With r2SCAN meta-GGA, we obtain for Y2CoIrAl (space group Imm2) an ε_2 at 0.5 eV excluding the intraband (Drude) term of 59, an ε_2 at 0.75 eV excluding the intraband (Drude) term of 44, an ε_2 at 1 eV excluding the intraband (Drude) term of 31, an ε_2 at 1.25 eV excluding the intraband (Drude) term of 23, an ε_2 at 1.5 eV excluding the intraband (Drude) term of 20 and an ε_2 at 2 eV excluding the intraband (Drude) term of 19.

With r2SCAN meta-GGA, we obtain for Ba2MgAu3Sn4 (space group P-4m2) an ε_2 at 0.5 eV excluding the intraband (Drude) term of 60, an ε_2 at 0.75 eV excluding the intraband (Drude) term of 27, an ε_2 at 1 eV excluding the intraband (Drude) term of 19, an ε_2 at 1.25 eV excluding the intraband (Drude) term of 16, an ε_2 at 1.5 eV excluding the intraband (Drude) term of 13 and an ε_2 at 2 eV excluding the intraband (Drude) term of 14.

Calculations on CaAg2Zn9 (space group R-3m) with r2SCAN meta-GGA yield an ε_2 at 3 eV excluding the intraband (Drude) term of 16 and an ε_2 at 5 eV excluding the intraband (Drude) term of 3.7.

Calculations on Y2PdPt (space group Pmn2_1) with r2SCAN meta-GGA yield an ε_2 at 0.5 eV excluding the intraband (Drude) term of 45, an ε_2 at 0.75 eV excluding the intraband (Drude) term of 47, an ε_2 at 1 eV excluding the intraband (Drude) term of 37, an ε_2 at 1.25 eV excluding the intraband (Drude) term of 25, an ε_2 at 1.5 eV excluding the intraband (Drude) term of 17 and an ε_2 at 2 eV excluding the intraband (Drude) term of 14.

With r2SCAN+rVV10, we obtain for Bi4CuTe7 (space group P-3m1) an ε_2 at 3 eV excluding the intraband (Drude) term of 25 and an ε_2 at 5 eV excluding the intraband (Drude) term of 3.4.

Calculations on YRh4GaSn2 (space group R-3m) with r2SCAN meta-GGA yield an ε_2 at 0.5 eV excluding the intraband (Drude) term of 52, an ε_2 at 0.75 eV excluding the intraband (Drude) term of 38, an ε_2 at 1 eV excluding the intraband (Drude) term of 29, an ε_2 at 1.25 eV excluding the intraband (Drude) term of 27, an ε_2 at 1.5 eV excluding the intraband (Drude) term of 19 and an ε_2 at 2 eV excluding the intraband (Drude) term of 13.

With r2SCAN meta-GGA, we obtain for BaIrSn5 (space group P4/mmm) an ε_2 at 0.5 eV excluding the intraband (Drude) term of 66, an ε_2 at 0.75 eV excluding the intraband (Drude) term of 53, an ε_2 at 1 eV excluding the intraband (Drude) term of 49, an ε_2 at 1.25 eV excluding the intraband (Drude) term of 35, an ε_2 at 1.5 eV excluding the intraband (Drude) term of 29 and an ε_2 at 2 eV excluding the intraband (Drude) term of 24.

With r2SCAN meta-GGA, we obtain for Ca2Ag5Zn2Al (space group P4/mbm) an ε_2 at 0.5 eV excluding the intraband (Drude) term of 136, an ε_2 at 0.75 eV excluding the intraband (Drude) term of 65, an ε_2 at 1 eV excluding the intraband (Drude) term of 35, an ε_2 at 1.25 eV excluding the intraband (Drude) term of 20, an ε_2 at 1.5 eV excluding the intraband (Drude) term of 14 and an ε_2 at 2 eV excluding the intraband (Drude) term of 7.5.